Calculated properties

Formula, System, Method, Remark, d_min(Si_ads-Ti_surf) [angstrom], d_min(H_ads-Ti_surf) [angstrom], Maximum change in Si–H bond length upon adsorption [angstrom], Largest change in Si-Si bond length on adsorption [angstrom]
Si2H6 on pristine TiN(111) with an outermost Ti layer, associative (non-dissociative) adsorption at 1.08 nm⁻², r2SCAN+rVV10, "the slab's magnetism is unchecked; the slab's magnetism is probably much exaggerated; at best metastable, as a reacted form is lower in r2SCAN+rVV10", 2.62, 1.77, 0.195, 0.017